{"formula": "wurtzite AlN", "case": "boron atom occupying an aluminum lattice site complexed with a hafnium atom occupying an aluminum lattice site, charge 0, spin 1/2, about C1 symmetry, nucleus: N with 1 B at 1.58 Å, 2 Al at 1.94 to 1.95 Å and 1 Hf at 2.09 Å, 2.09 Å from the atom with the most spin", "xc": "DD-PBE0 on HSE06 geometries", "isotropic ¹⁴N hyperfine coupling a [MHz]": 18.4, "axial ¹⁴N hyperfine coupling b (A∥ = a + 2b) [MHz]": 1.77, "quadrupole coupling eQVzz/h of ¹⁴N [MHz]": -1.61, "net spin on the atom (in its Voronoi cell) [electrons]": 0.061}